Ag2InSnSb2 [R3m] | rev-vdW-DF2 | average volume per atom: 26.9 Å3/atom
Ga5IrLa [P4/mmm, no. 123] | HSE | average volume per atom: 19.5 Å3/atom
Cd3Zn3S2Se4 [P3m1] | B3LYP | average volume per atom: 26.0 Å3/atom
GaAsSe4 [P-42c, no. 112] | PET-OMat-S+D3(BJ) (machine-learned potential) | average volume per atom: 28.3 Å3/atom
Nb3W2C5 [P-6m2, no. 187] | GGA-PBEsol | average volume per atom: 10.9 Å3/atom
PbNiRhCd [F-43m, no. 216] | MACE-MPA-0 (machine-learned potential) | average volume per atom: 17.2 Å3/atom
KSe8 [I4/mmm, no. 139] | r2SCAN+D4 | average volume per atom: 34.0 Å3/atom
RhCu5Nb6 [C2/m, no. 12] | PET-OMat-S (machine-learned potential) | average volume per atom: 15.3 Å3/atom
MgBa3O [Pm-3m, no. 221] | SevenNet-0 (machine-learned potential) | average volume per atom: 36.0 Å3/atom
Nb2KRbO6 [R3m, no. 160] | r²SCAN | average volume per atom: 13.4 Å3/atom
NaRhTe2 [R-3m] | LDA | average volume per atom: 24.0 Å3/atom
Co2GaGe [Fm-3m], +3% biaxial strain in the (001) plane | r²SCAN | average volume per atom: 12.2 Å3/atom